Calculated properties

O at an interstitial site in amorphous Ga-Zn oxide (Ga:Zn = 1:2 at. ratio), site whose relaxed geometry at charge 0 is a peroxide anion, neighbors Zn at 1.92 and 2.08 Å for one O, Ga at 1.88 Å and Zn at 2.03 Å for its partner, E_F at the bottom of the conduction band, ½O2 as reference
functional: HSE06 (relaxed in HSE06)
remark: a learned potential made the glass; not checked against measurements, and a related check on crystals missed; one site in one model; includes a lasting rearrangement of the glass
formation energy in charge state -2: -1.80 eV

a-In2O3 with interstitial H, 180-atom cell, configuration 5
functional: DFT-r2SCAN
remark: a learned potential made the glass; the activation energy is too high, to judge by measurements
long-range migration barrier from the lowest-energy site, charge state +1: 1.32 eV

amorphous InGaZnO4, O atom (bonded to 2 In and 2 Zn; 3.49 Å from the defect) at interstitial H (charge -1; as a hydroxyl; nearest metals Zn at 2.4 Å, Ga at 2.6 Å, In at 2.6 Å, In at 2.9 Å and Zn at 3.2 Å)
functional: LAK on r²SCAN geometries
remark: such values missed their lab check; a learned potential made the glass; it may ionize in a larger cell; metals trap two of the electrons, and in HSE06 such forms are almost never as stable as charge +1; includes a lasting rearrangement of the glass
¹⁷O QCC (C_Q): 0.79 MHz

free pair of neutral osmium and lead atoms, lowest potential curve found, separated-atom asymptote set to zero
functional: scalar-relativistic ωB97M-V
remark: not checked against measurements; lacks spin-orbit coupling, which matters here
interatomic potential energy U(r) at r = 1.2 Å: 151.1 eV
interatomic potential energy U(r) at r = 1.3 Å: 98.59 eV
interatomic potential energy U(r) at r = 1.4 Å: 64.42 eV
interatomic potential energy U(r) at r = 1.5 Å: 42.11 eV
interatomic potential energy U(r) at r = 1.6 Å: 27.52 eV
interatomic potential energy U(r) at r = 1.8 Å: 10.17 eV